Q: What does HSE06 on r²SCAN+rVV10 geometries give for Al0.67Sc0.33N with 16.7% cation-site Ga doping in the layered-hexagonal (h-BN-type) phase, layers held planar (epitaxially strained to the (0001) plane of the wurtzite phase at -3% biaxial strain, single Al24Sc16Ga8N48 SQS) (remark: this method missed its lab check)?
A: The computed band gap (counting any defect levels) is 3.1 eV.

Task: estimate the HSE06 hybrid DFT result for monoclinic (P21/c) ZrO2 with Cd on 6.25% of the cation sites and compensating vacancies on 3.12% of the O sites (stress-free, one quasi-random Zr30Cd2O62 cell) (remark: not checked against measurements).
Answer: computed band gap (counting any defect levels) 4.8 eV

Task: estimate the HSE06 on r²SCAN+rVV10 geometries result for non-polar orthorhombic (Pbcn) HfO2 with Al on 12.5% of the cation sites and compensating vacancies on 3.12% of the O sites, with the dopants filling adjacent cation planes in turn, normal to the polar phase's a axis (Hf28Al4O62 periodic cell, no epitaxial constraint, relaxed lattice) (remark: not checked against measurements).
Answer: computed band gap (counting any defect levels) 5.9 eV

Q: What does HSE06 on r²SCAN+rVV10 geometries give for Pbca ZrO2 doped with 6.25% Si on the cation sublattice plus 3.12% uncompensated vacancies on the O sublattice (σ = 0, single SQS configuration, Zr30Si2O62) (remark: not checked against measurements)?
A: The computed band gap (counting any defect levels) is 1.9 eV.

Q: What does HSE06 on r²SCAN+rVV10 geometries give for Ti-doped orthorhombic Pbcn Hf0.5Zr0.5O2 with 12.5% of cation sites doped (σ = 0, single SQS configuration, Hf14Zr14Ti4O64) (remark: not checked against measurements)?
A: The computed band gap (counting any defect levels) is 5.1 eV.

Q: What does DFT-LDA give for the tetragonal (P42/nmc) phase of ZrO2 doped with Sr on 6.25% of cation sites, with 3.12% of the O sites vacant for charge compensation (in-plane cell vectors of the polar phase's (111) plane scaled by +2% biaxial strain, own orientation of lowest energy, one special quasi-random Zr30Sr2O62 cell) (remark: not checked against measurements)?
A: The computed band gap (counting any defect levels) is 3.9 eV.

Q: What does HSE06 on r²SCAN+rVV10 geometries give for B3-type AlN with cation-site occupancies of 25% Ca and 12.5% Ta (σ = 0, single SQS configuration, Al30Ca12Ta6N48) (remark: this method missed its lab check)?
A: The computed band gap (counting any defect levels) is 2.6 eV.

Task: estimate the r²SCAN+rVV10 result for tetragonal (P42/nmc) ZrO2 with Dy on 12.5% of the cation sites and compensating vacancies on 3.12% of the O sites (stress-free, one quasi-random Zr28Dy4O62 cell) (remark: not checked against measurements; 4f levels left out).
Answer: computed band gap (counting any defect levels) 4.4 eV

Q: What does DD-PBE0 on r²SCAN+rVV10 geometries give for MgO in the rock-salt structure ((001) film at 0% biaxial strain, space group Fm-3m) (remark: not checked against measurements)?
A: The computed band gap is 8.1 eV.

Task: estimate the rev-vdW-DF2 result for AlCl3 (C2/m) (remark: on a k-mesh that can miss the band edges).
Answer: computed band gap 5.1 eV

Q: What does HSE06 on r²SCAN+rVV10 geometries give for hafnium-doped wurtzite AlN (6.25% of the cation sites) with 2.08% compensating cation vacancies ((0001) film, 0% biaxial strain, one Al44Hf3N48 SQS) (remark: this method missed its lab check)?
A: The computed band gap (counting any defect levels) is 3.9 eV.

Q: What does r²SCAN+rVV10 give for zinc blende GaN doped with 8.33% Sb on the cation sites (σ = 0, single SQS configuration, Ga44Sb4N48) (remark: the same calculation in HSE06 missed its lab check)?
A: The computed band gap (counting any defect levels) is 0.5 eV.

Task: estimate the DFT-LDA result for tetragonal (P42/nmc) ZrO2 with Sr on 3.12% of the cation sites and compensating vacancies on 1.56% of the O sites (stress-free, one quasi-random Zr31SrO63 cell) (remark: not checked against measurements).
Answer: computed band gap (counting any defect levels) 3.8 eV

Q: What does HSE06 on r²SCAN+rVV10 geometries give for perovskite SrTiO3 with 1 Si for Ti in 8 formula units (stress-free, space group R-3) (remark: not checked against measurements)?
A: The computed band gap is 3.4 eV.

Q: What does HSE06 on r²SCAN+rVV10 geometries give for Ga0.75Sc0.25N with 2.08% cation-site In doping in the layered-hexagonal (h-BN-type) phase, layers held planar (σ = 0, single SQS configuration, Ga35Sc12InN48) (remark: this method missed its lab check)?
A: The computed band gap (counting any defect levels) is 2.8 eV.

Task: estimate the r²SCAN+rVV10 result for HfO2 in the tetragonal P42/nmc phase with 12.5% gadolinium and 12.5% tantalum substitution on the cation sublattice (σ = 0, single SQS configuration, Hf24Gd4Ta4O64) (remark: not checked against measurements; 4f levels left out).
Answer: computed band gap (counting any defect levels) 4.3 eV